DFT results

| crystal | space group | system | method | remark | surface energy [J/m2] |
|---|---|---|---|---|---|
| (11-20) ordered In0.2Ga0.8P surface | R3m | slab thickness = 3.9 Å | DFT (LDA) | doubtful: it includes the strain energy of another functional's geometry | 0.77 |
| (100) ordered SrHf0.5Ti0.5O3 surface | I4/m | slab thickness = 8.4 Å | SevenNet-0 (machine-learned potential) | - | 1.04 |